Calculated properties

| compound | system | theory | remark | Hf 4f7/2 initial-state shift vs. the substrate line [eV] |
|---|---|---|---|---|
| monoclinic HfO2(-111) fluorinated to 18.3 F atoms/nm² | surface Hf atom (bonded to 5 F and 2 O, and to C of the adsorbate; 0.8 Å below the adsorbate-free surface's top heavy atom) beside intact adsorbed MgCp2, coverage 0.76 per nm² | r²SCAN ΔSCF on r²SCAN+rVV10 geometries | its lab check passed, but had no case like this; the surface is metastable, as it has a lower form; partly dissociated, with a bond stretched by over 18%; a bond of the surface opens; less sure for a transition metal in a compound | 1.33 |